First-principles data

## ZrSn2Se6, sheet
MACE-MPA-0+D3(BJ) (machine-learned potential) results
formation energy: -0.59 eV per atom